Simulation summary

According to PBEsol, trigonal In<sub>3</sub>PSb<sub>2</sub> (space group P3m1) has an E<sub>f</sub> of -0.1 eV/atom.